First-principles data

With PBE0-D3(BJ) on r2SCAN+rVV10 geometries, we obtain for the reaction Si-N + NH3 → Si-NH2 + H-N of one molecule with one Si-N bond in a-Si₂N₂O (one representative bond, d(Si–N) = 1.72 Å, forming ∠Si–N–Si = 118° and 128°, attacked Si bound to 4 N, leaving N to 3 Si) (remark: a learned potential made the glass; the attacked bond doesn't fully break) a computed gap of the cell at Γ (at the transition state) of 5.24 eV and a computed gap of the cell at Γ (in the product) of 5.23 eV. Calculations on HCO(ads) on O-precovered Mo(110) with an O areal density of 6.2 × 10^14 cm⁻² (A = 1.12 nm²) with r2SCAN+rVV10//rev-vdW-DF2 (remark: the same calculation in rev-vdW-DF2 missed its lab check on clean surfaces) yield a formation energy (against CH4(g), H2O(g) and H2(g)) of 0.72 eV and a change in adsorption energy from the clean surface (positive if weaker) of 0.47 eV. With r²SCAN, we obtain for an O atom (bonded to 1 In and 2 Ga; 2.88 Å from the defect) at an O vacancy (charge +2; the missing O was bonded to 2 In and 1 Ga; nearest metals Ga at 2.1 Å, In at 2.5 Å, In at 2.5 Å, Ga at 2.6 Å and Ga at 3.3 Å) in amorphous InGaZnO4 (remark: such values missed their lab check; a learned potential made the glass) a quadrupole coupling C_Q of ¹⁷O of 4.25 MHz and a field-gradient asymmetry η of 0.32. Calculations on V(SH)₄ → V(SH)₃ + SH (gas phase) with B2GP-PLYP-D3(BJ)//ωB97X-D3(BJ) (remark: not checked against measurements) yield a bond dissociation energy at 0 K of 3.07 eV. Calculations on GeCl₂(OH)–OGeH₃ + H2O (aqueous Ge–O cleavage, GeO₂ cluster model) (model with 3 extra explicit waters, reacting associatively in pure water) with PBE0-D3(BJ)/SMD//B3LYP-D4 (remark: this method missed its lab check) yield a Gibbs energy barrier at 25 °C (largest rise from the reactants or any minimum reached first) of 32.3 kJ/mol and a log10 of the Eyring rate per bond in s⁻¹ (25 °C, in pure water) of 7.1. With HSE06, we obtain for interstitial hydrogen in amorphous indium gallium zinc oxide (In:Ga:Zn = 1:4:1) (E_F at CBM, ½H₂ as reference state, 174-atom structure no. 8) (remark: a learned potential made the glass; not checked against measurements; includes a lasting rearrangement of the glass) a formation energy at the most stable site (charge -1, as a hydroxyl beside two trapped electrons) of -0.14 eV. Calculations on the reaction H* + H* → H2(g) (recombinative desorption) with one atom from each of two neighbouring top atoms that aren't dimerised (GeH-H and GeH-H) on H-covered Si(001)-2×1, with its top two layers of Ge (surface supercell of 2.36 nm²) with HSE06-D3(BJ)//r2SCAN+rVV10 with a ωB97M-V cluster correction (remark: not checked against measurements) yield a reaction energy (to the separated products) of 0.03 eV, a reaction energy (to the adsorbed products, before desorption) of -0.02 eV and a desorption energy of the gaseous product of 0.05 eV. With r2SCAN+rVV10, we obtain for the reaction Si-H + CH3OH → Si-OCH3 + H2 of one molecule with one Si-H bond in hydrogenated a-SiCN containing 39 atom % H (Si₃₆N₂₂C₂₈H₅₄ supercell) (single typical site, bond length 1.5 Å, target Si coordination: 1 H, 1 N, 2 C, leaving H coordination: 1 Si) (remark: the glass is a bond-switching model) a zero-point correction to the energy of the molecule beside the bond before it reacts (relative to the free gas and the empty glass) of 0.03 eV, a zero-point correction to the transition-state energy (relative to the free gas and the empty glass) of -0.05 eV and a zero-point correction to the reaction energy (from the free gas and the empty glass, with the by-product removed to the gas) of -0.19 eV. Calculations on the reaction Hf(acac)2* + Cl* + Hacac(g) → Hf(acac)3* + HCl(g) at a top Hf atom (originally bonded to 4 O and 3 Cl) on chlorinated monoclinic HfO₂(-111) surface at a Cl coverage of 9.2 nm⁻² (cell area 1.31 nm²) with r2SCAN+rVV10 (remark: not checked against measurements; a state may be metastable; crowded by its periodic images; includes the strain of a crowded layer; may include a rearrangement of the surface) yield a reaction energy of the ligand's uptake of 0.12 eV. With ωB97M-V//ωB97X-D3(BJ), we obtain for gaseous Zr(NMe2) (name: (dimethylamido)zirconium) (remark: not checked against measurements; not a one-electron transition, so may not be a spectrum's first strong band) an anion vertical detachment energy of 0.49 eV. With CCSD(T)//ωB97X-D3(BJ), we obtain for the gas-phase dissociative electron attachment e⁻ + WOCl4 → WOCl3 + Cl⁻ (remark: not checked against measurements; some of this molecule's thresholds have a large triples correction) a thermochemical threshold energy at 0 K of -0.65 eV. Calculations on Si–N bond cleavage in the silicon oxynitride cluster model Si(OSiH₃)(NH₂)₂-NHSiH₃ by HF in aqueous solution (1 M etchant, 3 more waters treated explicitly, associative channel) with ωB97M-V/SMD//B3LYP-D4 (remark: this method missed its lab check) yield a Gibbs energy of the reactant complex relative to the separated reactants (25 °C) of 13.2 kJ/mol, a Gibbs energy of the first transition state relative to the separated reactants (Si-F forms, 25 °C) of 15.4 kJ/mol, a Gibbs energy of the first intermediate relative to the separated reactants (adduct, 25 °C) of -41.8 kJ/mol, a Gibbs energy of the second transition state relative to the separated reactants (Si-O forms and 2 H transfers, 25 °C) of 26.6 kJ/mol, a Gibbs energy of the second intermediate relative to the separated reactants (adduct, 25 °C) of -62.1 kJ/mol and a Gibbs energy of the third intermediate relative to the separated reactants (adduct, 25 °C) of -21.0 kJ/mol. Calculations on slip along [0001] on the (10-10) plane of indium phosphide (InP) [#186] (d = 2.41 Å between the atomic planes on either side of the cut) with r²SCAN (remark: not checked against measurements; the true top may lie between two points) yield a unstable stacking fault energy (relaxed only along the normal) of 1498 mJ/m², a fraction of the slip at the energy's maximum (relaxed only along the normal) of 0.28 and a greatest restoring stress (relaxed only along the normal) of 13.41 GPa. Calculations on one Xe atom in amorphous SiN:H containing 20 at.% hydrogen (modeled as Si₄₄N₆₂H₂₆) (most favorable site in one cell, center to nearest glass atom 2.13 Å before insertion, shortest contact after insertion 2.40 Å for Xe–H) with r2SCAN+rVV10 (remark: not checked against measurements; the glass is a bond-switching model) yield a solution energy (from the free gas, negative if bound) of 1.34 eV and a zero-point correction to the solution energy of 0.02 eV. With r²SCAN, we obtain for Ru(C) in cubic diamond (C) (net magnetization 0 μB (q = 0), 1 μB (q = -1)) (remark: one charge would lose its carrier to a band; the carrier changes its orbital on the way; such barriers missed their lab check, and real ones can be far lower) a classical capture barrier from the configuration-coordinate curves (electron capture at charge 0) of 0.08 eV and a Marcus capture barrier (electron capture at charge 0) of 0.08 eV. With r²SCAN, we obtain for a single H trapped at an O vacancy in amorphous In–Ga–O with an In:Ga cation ratio of 1:2 (E_F at the CBM, chemical potentials referenced to ½O₂ and ½H₂) (remark: a learned potential made the glass; not checked against measurements) a standard deviation over sites of the formation energy (charge +1) of 0.35 eV.